DFT results

At the r2SCAN level, Pb₂HfTiO₆ (Imm2, #44) (remark: without LO-TO splitting) shows a top zone-centre optical mode of 797 cm^-1.
At the PBEsol level, Sr₂AuP (R3m, #160) (remark: without LO-TO splitting) shows a top zone-centre optical mode of 219 cm^-1.
At the HSE06+D3(BJ) level, C₂F₆S (P2₁/m, #11) (at 3 gigapascals) (remark: without LO-TO splitting) shows a top zone-centre optical mode of 1895 cm^-1.
At the PET-MAD-S 1.6 (machine-learned potential) level, V₂MoSi (Ama2, #40) (remark: without LO-TO splitting) shows a top zone-centre optical mode of 377 cm^-1.
According to r2SCAN, BaPbTi2O6 (Pmm2) (remark: without LO-TO splitting) has a top zone-centre optical mode of 688 cm^-1.
At the PBEsol level, CdAlPSe (R3m, #160) (remark: without LO-TO splitting) shows a top zone-centre optical mode of 406 cm^-1.
At the rev-vdW-DF2 level, TaSe₂ (R-3m, #166) (+2.25% shear, axes [1-100] and [11-20]) (remark: without LO-TO splitting) shows a top zone-centre optical mode of 260 cm^-1.
At the optB88-vdW level, GaAl₂Bi₃ (Imm2, #44) (remark: without LO-TO splitting) shows a top zone-centre optical mode of 268 cm^-1.
According to r2SCAN, HfPd2Ag (I4/mmm) (remark: without LO-TO splitting) has a top zone-centre optical mode of 178 cm^-1.
According to PET-OMAD-S (machine-learned potential), Ag3Al (P-6m2) (remark: without LO-TO splitting) has a top zone-centre optical mode of 270 cm^-1.
At the HSE06 level, Zn₂HgAsI₃ (Pm, #6) (+1.6% (010) biaxial strain) (remark: without LO-TO splitting) shows a top zone-centre optical mode of 252 cm^-1.
According to SevenNet-0 (machine-learned potential), NbRu₂Al (Fm-3m, #225) (remark: without LO-TO splitting) has a top zone-centre optical mode of 261 cm^-1.
According to PET-OMat-S (machine-learned potential), Be₂Ge₂P₃Sb (C2, #5) (remark: without LO-TO splitting) has a top zone-centre optical mode of 571 cm^-1.
According to HSE06, CdHgS2 (R3m) (at 4.5 GPa) (remark: without LO-TO splitting) has a top zone-centre optical mode of 322 cm^-1.
At the HSE06 level, Ba2Zn2SiSn (P-6m2) (remark: without LO-TO splitting) shows a top zone-centre optical mode of 223 cm^-1.
At the MACE-MPA-0 (machine-learned potential) level, Hf₄N (Cmmm, #65) (constrained to the Ti₄N lattice) (remark: without LO-TO splitting) shows a top zone-centre optical mode of 693 cm^-1.
According to GFN1-xTB (tight binding), AgCl3 (R-3m) (remark: without LO-TO splitting) has a top zone-centre optical mode of 329 cm^-1.
At the rVV10 level, Ti₂SSe₃ (C2/m, #12) (remark: without LO-TO splitting) shows a top zone-centre optical mode of 326 cm^-1.
According to SevenNet-l3i5 (machine-learned potential), PtAu₅ (Cmmm, #65) (-3.6% (100) biaxial strain) (remark: without LO-TO splitting) has a top zone-centre optical mode of 141 cm^-1.
At the PBEsol level, La4Ga3Si5 (Cm) (on the lattice of Sc4Ga3Si5) (remark: without LO-TO splitting) shows a top zone-centre optical mode of 449 cm^-1.
At the PBEsol level, AgSnSb (F-43m, #216) (uniaxial strain ε = +0.75% along [001]) (remark: without LO-TO splitting) shows a top zone-centre optical mode of 112 cm^-1.
At the PET-MAD-S 1.6 (machine-learned potential) level, B2 PdAl (remark: without LO-TO splitting) shows a top zone-centre optical mode of 238 cm^-1.
At the PET-OMat-S (machine-learned potential) level, Lu2NS (P63/mmc) (remark: without LO-TO splitting) shows a top zone-centre optical mode of 385 cm^-1.
At the PBEsol level, TaVNi₆ (Cmmm, #65) (remark: without LO-TO splitting) shows a top zone-centre optical mode of 286 cm^-1.
At the HSE06 level, Ag2ZnSiS4 (I-4) (+1.6% uniaxial strain along [110], other dimensions held) (remark: without LO-TO splitting) shows a top zone-centre optical mode of 498 cm^-1.
According to SevenNet-l3i5 (machine-learned potential), CaPtZnAl₂ (I4mm, #107) (remark: without LO-TO splitting) has a top zone-centre optical mode of 297 cm^-1.
At the PBEsol level, Cd3ZnS2Te2 (P3m1) (at 1.5 GPa) (remark: without LO-TO splitting) shows a top zone-centre optical mode of 313 cm^-1.
At the PBEsol level, Na₂AgAuTe₂ (P-6m2, #187) (remark: without LO-TO splitting) shows a top zone-centre optical mode of 168 cm^-1.
According to PBEsol, WMoRuCu (Pmm2) (remark: without LO-TO splitting) has a top zone-centre optical mode of 250 cm^-1.
At the MACE-MPA-0 (machine-learned potential) level, Ti₂VB₆ (P6/mmm, #191) (remark: without LO-TO splitting) shows a top zone-centre optical mode of 969 cm^-1.
At the PET-MAD-S 1.6+D3(BJ) (machine-learned potential) level, HfSn₂GeO₈ (Immm, #71) (remark: without LO-TO splitting) shows a top zone-centre optical mode of 832 cm^-1.
According to PBEsol, Zn₄SiGeO₈ (F-43m, #216) (remark: without LO-TO splitting) has a top zone-centre optical mode of 770 cm^-1.